Calculations on Mg6AuAl2 (P-62m, hexagonal) with r2SCAN meta-GGA yield a shear modulus of 27.3 GPa, an elastic modulus (E) of 70.1 GPa, a ν of 0.29, a crystal density of 3.67 g/cm3, an inverse volume compressibility of 52.7 GPa and a universal anisotropic index of 0.57.
Calculations on La3Ta2O2N5 (I4/mmm, tetragonal) with r2SCAN meta-GGA yield a shear modulus of 99.7 GPa, an elastic modulus (E) of 257 GPa, a ν of 0.29, a crystal density of 8.55 g/cm3, an inverse volume compressibility of 203 GPa and a universal anisotropic index of 0.03.
With r2SCAN meta-GGA, we obtain for LaRhSi3 (I4mm, tetragonal) a shear modulus of 65.8 GPa, an elastic modulus (E) of 167 GPa, a ν of 0.27, a crystal density of 6.01 g/cm3, an inverse volume compressibility of 121 GPa and a universal anisotropic index of 0.03.
Calculations on Sc2IrAgGa4 (Amm2, orthorhombic) with r2SCAN meta-GGA yield a shear modulus of 53.4 GPa, an elastic modulus (E) of 139 GPa, a ν of 0.30, a crystal density of 8.14 g/cm3, an inverse volume compressibility of 117 GPa and a universal anisotropic index of 0.80.
With r²SCAN+rVV10, we obtain for C7H8S (P2_1/c, monoclinic) a shear modulus of 6.0 GPa, an elastic modulus (E) of 15.2 GPa, a ν of 0.27, a crystal density of 1.36 g/cm3, an inverse volume compressibility of 11.1 GPa and a universal anisotropic index of 0.67.
With r²SCAN+rVV10, we obtain for defect chalcopyrite CdAl2Te4 (I-4) a shear modulus of 18.1 GPa, an elastic modulus (E) of 46.0 GPa, a ν of 0.27, a crystal density of 4.97 g/cm3, an inverse volume compressibility of 33.0 GPa and a universal anisotropic index of 1.0. When CdAl2Te4 (I-4) is measured, the density is 5.1 g/cm³ (defect chalcopyrite (uncertain)).
With r²SCAN+U, we obtain for SrFeBP2O8(OH)2 (C2/c, monoclinic) a shear modulus of 51.2 GPa, an elastic modulus (E) of 128 GPa, a ν of 0.25, a crystal density of 3.48 g/cm3, an inverse volume compressibility of 83.1 GPa and a universal anisotropic index of 0.60.
With r²SCAN+U, we obtain for Na2FeU2(C2O4)6·4H2O (P-1) a shear modulus of 19.1 GPa, an elastic modulus (E) of 49.6 GPa, a ν of 0.30, a crystal density of 3.34 g/cm3, an inverse volume compressibility of 39.8 GPa and a universal anisotropic index of 1.8.
With r2SCAN meta-GGA, we obtain for BiNb3(PO4)6 (R3, rhombohedral) a shear modulus of 33.0 GPa, an elastic modulus (E) of 82.7 GPa, a ν of 0.25, a crystal density of 3.53 g/cm3, an inverse volume compressibility of 55.3 GPa and a universal anisotropic index of 1.2.
Calculations on La3YNi4 (Pmm2, orthorhombic) with r2SCAN meta-GGA yield a shear modulus of 16.0 GPa, an elastic modulus (E) of 43.9 GPa, a ν of 0.38, a crystal density of 6.98 g/cm3, an inverse volume compressibility of 58.4 GPa and a universal anisotropic index of 1.2.
With r2SCAN meta-GGA, we obtain for BaTiF6 (Fm-3m, cubic) a shear modulus of 14.9 GPa, an elastic modulus (E) of 40.2 GPa, a ν of 0.35, a crystal density of 2.78 g/cm3, an inverse volume compressibility of 44.3 GPa and a universal anisotropic index of 13.
With r²SCAN+rVV10, we obtain for KAt (Fm-3m, cubic) a shear modulus of 6.3 GPa, an elastic modulus (E) of 16.3 GPa, a ν of 0.29, a crystal density of 4.47 g/cm3, an inverse volume compressibility of 12.7 GPa and a universal anisotropic index of 3.3.
Calculations on Sc2Pd3Si (P6_3/mmc, hexagonal) with r2SCAN meta-GGA yield a shear modulus of 62.2 GPa, an elastic modulus (E) of 164 GPa, a ν of 0.32, a crystal density of 7.37 g/cm3, an inverse volume compressibility of 148 GPa and a universal anisotropic index of 0.79.
With r2SCAN meta-GGA, we obtain for LaPtSi2 (Cmcm) a shear modulus of 64.8 GPa, an elastic modulus (E) of 166 GPa, a ν of 0.28, a crystal density of 8.23 g/cm3, an inverse volume compressibility of 124 GPa and a universal anisotropic index of 0.08.
Calculations on Sr5Pt2In (I4/mcm, tetragonal) with r2SCAN meta-GGA yield a shear modulus of 17.4 GPa, an elastic modulus (E) of 44.5 GPa, a ν of 0.28, a crystal density of 5.93 g/cm3, an inverse volume compressibility of 33.5 GPa and a universal anisotropic index of 0.42.
With r2SCAN meta-GGA, we obtain for RhRuTe4 (P2_1/c, monoclinic) a shear modulus of 68.5 GPa, an elastic modulus (E) of 170 GPa, a ν of 0.24, a crystal density of 8.77 g/cm3, an inverse volume compressibility of 110 GPa and a universal anisotropic index of 0.23.